First-principles data

Within r2SCAN, Ti5Ga2Sn [I4/mcm] is found to have a states at Fermi level with spin-orbit coupling of 0.67 per eV per atom.

Within r2SCAN, SrCaPd$_{2}$Sn$_{4}$ [Amm2] is found to have a states at Fermi level with spin-orbit coupling of 0.32 per eV per atom.

Within r2SCAN, VFe$_{2}$Ir [P4/mmm] is found to have a states at Fermi level with spin-orbit coupling of 0.68 per eV per atom and a cohesive energy with spin-orbit coupling of 5.29 eV/atom.

NiPt$_{2}$ [C2/m] was studied in r2SCAN, where its states at Fermi level with spin-orbit coupling equals 0.80 per eV per atom and its cohesive energy with spin-orbit coupling equals 5.03 eV/atom.